AgAu6Sr2Zn (C2/m)
functional: BLYP
N(E) within ~0.4 eV of E_F: 0.352 states/eV per atom

BSe (R3m), sheet, 2 layers
functional: HSE06+D3
CBM effective mass: 0.29 mₑ

Ga2MgNb (P4/mmm), Zn_Mg, 1 in every 8 substituted
functional: PBEsol
substitutional energy: -0.13 eV

Heusler AlCu2Ti, Hg_Al, 1 in every 8 substituted
functional: vdW-DF2
remark: doubtful: it includes the strain energy of another functional's geometry
substitutional energy: 1.25 eV